Calculated properties

Crystal & Symmetry & System & Method & Remark & Result \\
\hline
N1 Ta1 & P$\bar{6}$m2 & diffusion of the Zn$_{\mathrm{Ta}}$-Vac$_{\mathrm{Ta}}$ complex, WC-type & r²SCAN & - & migration barrier (within the (0 0 1) plane) 3.06 eV; top of the highest hop in which the guest moves 1.00 eV; upper bound on the migration barrier (in all three dimensions) 4.50 eV \\
Se1 Zn1 & - & lithium interstitial migration, zinc-blende, charge state +1 & r²SCAN & this method missed its lab check & migration barrier (in all three dimensions) 0.48 eV \\
chalcopyrite AgAlSe2 & I-42d & Ag migration by the vacancy mechanism, charge: 1, path: the easiest & HSE06 on a learned potential's paths & - & migration barrier 0.38 eV \\
Al5 O12 Y3 & Ia$\bar{3}$d & titanium interstitial migration, garnet, charge state +2, unpaired electrons: 2 & HSE & - & migration barrier (in all three dimensions) 0.84 eV \\
ZnS & - & Br migration by the interstitial mechanism, zinc-blende, charge +1 & HSE & this method missed its lab check & migration barrier (in all three dimensions) 0.86 eV \\
Ge1 S2 Sc3 & P$\bar{3}$m1 & Vac$_{\mathrm{S}}$ migration, path: the easiest & r2SCAN on a learned potential's paths & - & migration barrier 2.70 eV \\
C1 Si1 & - & aluminum interstitial migration, 4H, charge state +1 & HSE & this method missed its lab check & migration barrier (within the (0 0 1) plane) 1.26 eV \\
La1 O3 V1 & P2$_{1}$/c & Va$_{\mathrm{La}}$ migration, ion charge: 3, path: the easiest & r2SCAN+U on a learned potential's paths & - & migration barrier 2.90 eV \\
scheelite-type CaMoO4 & I41/a & O migration by the vacancy mechanism, charge: -2, path: the easiest & r2SCAN on a learned potential's paths & - & migration barrier 0.70 eV \\
C & Fd$\bar{3}$m & gallium interstitial migration, diamond-cubic, charge state +1 & HSE & - & migration barrier (along [0 1 1]) 3.43 eV \\
Be1 O1 & P6$_{3}$mc & chromium interstitial migration, wurtzite, charge state +3, unpaired electrons: 3 & r²SCAN & - & migration barrier (within the (0 0 1) plane) 2.02 eV; upper bound on the migration barrier (in all three dimensions) 2.45 eV \\
Ti1 W7 & Im$\bar{3}$m & Vac$_{\mathrm{W}}$ migration, path: the easiest & r2SCAN on a learned potential's paths & - & migration barrier 2.23 eV \\
InP & F-43m & Co migration by the interstitial mechanism, zinc-blende, charge +1, unpaired electrons: 2 & HSE & The search reached its limit of time before it had tried every likely hop, so a lower path is likelier than usual & migration barrier (in all three dimensions) 0.50 eV \\
O3 Y2 & Ia$\bar{3}$ & antimony interstitial migration, bixbyite, charge state +5 & HSE & r2SCAN's barrier changed by -0.42 eV from the smaller supercell to the larger, so it may not be converged in the cell's size; In r2SCAN a form with the displaced host atom further from the guest, or the host further rearranged, lies up to 0.3 eV below the lowest compact form & migration barrier (in all three dimensions) 1.88 eV \\
O2 Ti1 & - & Vac$_{\mathrm{Ti}}$ migration, rutile, charge state -4 & r²SCAN & not checked against measurements & migration barrier (one hop, over the shortest distance, 2.95 Å) 1.69 eV \\
In2 O3 & - & vanadium interstitial migration, bixbyite, charge state +3, unpaired electrons: 2 & r²SCAN & this method missed its lab check & migration barrier (in all three dimensions) 1.69 eV \\